First-principles data

Eu2BiSb2 in Immm, no. 71 by DFT (PBEsol) -> largest Eu–ligand distance in the first coordination shell 3.362 Å